First-principles data

formula	case	method	remark	result
surface reaction Ti(CH3)Cl3_ads → Ti(CH2)Cl3_ads + H_ads on Ti5Si3(0001), Si/Ti termination	-	r2SCAN+rVV10//rev-vdW-DF2	the same calculation in rev-vdW-DF2 missed its lab check; run without spin, with rev-vdW-DF2's change with spin added; the program warned about an electronic state; it probably has a faster way to split	reaction barrier measured from the adsorbed reactant 0.48 eV; transition-state energy relative to the gas-phase reactant -2.52 eV
indium gallium oxide (amorphous, 1 In per 1 Ga)	In atom (bonded to 5 O; 3.11 Å from the defect) at an O vacancy holding one H (charge +1; as H on metal; the missing O was bonded to 3 In and 1 Ga; nearest metals In at 2.5 Å, In at 2.5 Å, In at 2.7 Å, Ga at 2.7 Å and In at 3.0 Å)	HSE06 on r2SCAN geometries	such values missed their lab check, which had only other elements; a learned potential made the glass; includes a lasting rearrangement of the glass; the sign means little, as η is near 1	¹¹⁵In quadrupolar coupling constant C_Q 167 MHz